At the HSE06 level, BaMgSi [No. 62] (temperature: 60) shows a lattice thermal conductivity along c at 60 K by the Boltzmann equation in HSE06 of 19.17 W/(m K).